CuI with 13% CuBr, doped with 10^15 cm⁻³ Li, grown at 350 °C with anion share 0.66 | VASP (PBEsol with hybrid band edges) | log10 p (cm^-3) 18.82 | acceptor binding energy 0.161 eV